Computed values

Compound, Space group, Case, Theory, Volume [Å³/atom]
TaW3Mo4Ru4Pt4, #71, under biaxial strain of -1.5% in the (001) plane, PBEsol, 15